Simulation summary

Compound & System & Theory & Remark & Result \\
\hline
a-Al₂O₃ with a surface OH coverage of 7.2 per nm² & Mo(CO)6 adsorbed on a full inhibitor layer of benzotriazole (bound by benzotriazole + OH* → C6H4N3* + H2O; 3.6 per nm²), supercell area of 1.11 nm² & r2SCAN+rVV10 & not checked against measurements; one patch of a glass that a learned potential made; the slab has a lower form & energy change on adsorption of the intact molecule (negative if bound) -0.61 eV \\
elementary step CCHCHCHC* + * → CCHCCHC* + H* on Co(0001) & - & r2SCAN+rVV10//rev-vdW-DF2 & not checked against measurements; its magnetic state may differ from rev-vdW-DF2's & reaction energy for separately adsorbed reactants and products 0.73 eV \\